Simulation summary

Calculations on the point defect Sn_Ti (site 1 of 3) in monoclinic MgTi5N6 [C2/m] (1-in-15 replacement) with DFT-PBEsol yield an average DOS within approximately ±0.4 eV of the Fermi level of 0.300 states/eV per atom.
Calculations on BaMgCu2 [P63/mmc] with DFT-PBEsol yield an average DOS within approximately ±0.2 eV of the Fermi level of 0.584 states/eV per atom.
Calculations on monoclinic InMnF3 [C2/m] with DFT-HSE06 (remark: not the ground state) yield a magnetic moment per atom of 1.00 Bohr magnetons per atom.
With DFT-PBEsol, we obtain for the (110) surface of SnGe2 [Cmcm] (8.2 Å film, hydrogen-capped) an ionisation energy of 4.62 eV.
Calculations on the point defect V_Ga× (next to 2 Ga and 8 Nb) in triclinic Nb10Ga3Sn3 [P1] (32-site supercell) with DFT-r2SCAN yield an average outward breathing displacement of the defect's nearest neighbours of -0.072 Å and a maximum atomic displacement in the host lattice of 0.119 Å.
With HISS, we obtain for a neutral Zn-on-Te antisite (site 2 of 3) in Mg4Zn4S5Te3 [P3m1] (64-atom cell) a calculated largest spacing between adjacent energy levels near the Fermi level of 1.110 eV and a calculated occupied-unoccupied gap of 1.110 eV.
Calculations on orthorhombic ScZnIn2 [Cmcm] with DFT-r2SCAN yield a lattice parameter a of 6.219 Å, a cell length b of 10.49 Å, a c-axis lattice parameter of 5.012 Å, a crystallographic density Dx of 6.906 g/cm3, an average nearest-neighbor distance ⟨dNN⟩ of 3.007 Å and a minimum distance between any two atoms of 2.992 Å.
Calculations on Ba2V2Ni2AsP3 [C2] with DFT-PBEsol yield a magnetic moment per atom of 0.19 Bohr magnetons per atom.
Calculations on trigonal Ti3TaNb2Ru6 [P-3m1] with SevenNet-l3i5 (machine-learned potential) yield a lowest zone-center optical phonon frequency (negative if imaginary) of -82.81 cm-1.
Calculations on stannite Cu2ZnGeTe4 with HISS (remark: doubtful) yield a calculated largest spacing between adjacent energy levels near the Fermi level of 0.824 eV and a calculated occupied-unoccupied gap of 0.824 eV.
With r²SCAN+SOC, we obtain for the point defect Bi_Sn in tetragonal ordered Sn0.1Ge0.9 [I-4m2] (1-in-5 replacement) an average DOS within approximately ±0.4 eV of the Fermi level of 0.147 states/eV per atom.
Calculations on the point defect Mn_Ir in tetragonal IrCo2Al3 [P4/mmm] (1-in-4 replacement) with BEEF-vdW yield an average DOS within approximately ±0.4 eV of the Fermi level of 0.447 states/eV per atom, a spin polarization ratio near the Fermi energy of -30.03 %, a total spin moment per cell of 0.601 μ_B and a maximum local spin moment of 1.652 μ_B.